With r2SCAN+U, we obtain for La2Cu2Tc3O10 (P2_1/c, no. 14) a calculated band gap of 0.00 eV.
With r2SCAN, we obtain for Li2IrTeSe5 (Cmmm, no. 65) a volume per atom of 22.6 Å3/atom.
With r2SCAN, we obtain for GeRu2O5 (I4_1/amd, no. 141) (remark: the magnetic order is undecided) a magnetic moment of 0.25 Bohr magnetons per atom.
Calculations on CoSnWO6 (Pbcn, no. 60) with r2SCAN+U+rVV10 yield a magnetic moment of 0.00 Bohr magnetons per atom.
Calculations on CuSiF6·4H2O (P2_1/c, no. 14) with r2SCAN+U+rVV10 yield a bulk modulus B of 34 GPa.
Calculations on dichromium phosphide (Pnnm, no. 58) with r2SCAN yield a bulk modulus B of 89 GPa.
With PBEsol+DMFT at 600 K with a fixed double counting, paramagnetic, we obtain for MnFeRu2 (Ama2, no. 40) (double counting: fixed, bands: pbesol, kelvin: 600) a DMFT bandgap E_g in the PM phase of 0.0 eV, a ratio of the DMFT effective mass to the band mass of 1.52, a Sommerfeld coefficient γ per formula unit from DMFT of 13.8 mJ/(mol K²), a largest long-time local moment (z component, paramagnetic DMFT) of 0.59 Bohr magnetons and a largest equal-time local moment along one axis in DMFT of 2.22 Bohr magnetons.
Calculations on zinc orthosilicate-III with PBEsol yield a formation enthalpy of -2.08 eV per atom. Experiment gives Zn2SiO4 (R-3) a formation enthalpy of -1636.7 kJ/mol (298 K).
With r2SCAN, we obtain for MnAlN2 (I-42d, no. 122) a crystallographic density D_x of 4.18 g/cm^3, a cohesive energy of 5.02 eV per atom and a density of states at the Fermi energy of 0.091 per eV per atom.
Calculations on a Ni2FeSbO6(0001) slab (R3, no. 146) with r2SCAN+U yield a surface energy γ of 1.30 J/m^2.
Calculations on Zr2Nb6Mn9Be2 (P-6m2) with r2SCAN yield a magnetic moment of 0.15 Bohr magnetons per atom.
Calculations on Y2Cr2S5 (P2_1/c, no. 14) with r2SCAN+rVV10 (remark: the magnetic order is undecided) yield a magnetic moment of 0.44 Bohr magnetons per atom.